First-principles data

## trigonal Mg3Sb2, uniaxially strained by -1.6% along [0001]
DFT-LDA results
energy relative to the unstrained cell: 1.585 meV/atom
uniaxial stress, positive in tension: -1.249 GPa

## Mo1 S1 Se1 (space group P-3m1, No. 164), -4.5% (0001) biaxial strain
DFT-LDA results
energy relative to the unstrained cell: 67.81 meV/atom
mean in-plane stress, positive in tension: -14.06 GPa

## Al1 N3 Sc1 Y1 (space group P3m1, No. 156), +1.5% (0001) biaxial strain
GGA-PBE results
energy relative to the unstrained cell: 6.804 meV/atom
mean in-plane stress, positive in tension: 6.212 GPa

## Pd3Co5Si8 (space group Cm), +2% uniaxial strain along [100]
MACE-MPA-0 (machine-learned potential) results
energy relative to the unstrained cell: 1.568 meV/atom
uniaxial stress, positive in tension: 2.062 GPa

## Rb2MoO4 (space group C2/m), +2.25% uniaxial strain along [100]
GGA-PBE results
remark: doubtful: it includes the strain energy of another functional's geometry
energy relative to the unstrained cell: -1.102 meV/atom

## Ca1 O6 Sr1 Ti2 (space group Cmcm, No. 63), -2.25% (010) biaxial strain
PET-MAD-S 1.6 (machine-learned potential) results
energy relative to the unstrained cell: 11.04 meV/atom
mean in-plane stress, positive in tension: -6.739 GPa

## cubic CdS (space group F-43m, No. 216), -1% (001) biaxial strain
DFT-LDA results
energy relative to the unstrained cell: 1.076 meV/atom
mean in-plane stress, positive in tension: -0.494 GPa

## Cd1 Mo1 O6 Te1 (space group P-421m, No. 113), +2% (001) biaxial strain
PBE+D3(BJ) results
energy relative to the unstrained cell: 5.820 meV/atom
mean in-plane stress, positive in tension: 3.146 GPa

## AlBAsSb (space group R3m), -0.75% biaxial strain in the (0001) plane
PET-OMat-S (machine-learned potential) results
remark: doubtful: it relaxed to a cell whose proportions differ from the given one's by over 8%
energy relative to the unstrained cell: 0.645 meV/atom
mean in-plane stress, positive in tension: -0.442 GPa

## Nb3 S8 W1 (space group P-6m2, No. 187), +1% (0001) biaxial strain
PBE+D3(BJ) results
energy relative to the unstrained cell: 2.548 meV/atom
mean in-plane stress, positive in tension: 2.455 GPa

## Mo2 O8 Zr1 (space group C2/c, No. 15), uniaxially strained by -2% along [100]
SevenNet-0 (machine-learned potential) results
energy relative to the unstrained cell: 1.242 meV/atom
uniaxial stress, positive in tension: -1.351 GPa

## Ge1 Si1 Ti1 (space group C2/m, No. 12), +2.4% (001) biaxial strain
PET-OMat-S (machine-learned potential) results
energy relative to the unstrained cell: 9.299 meV/atom
mean in-plane stress, positive in tension: 3.926 GPa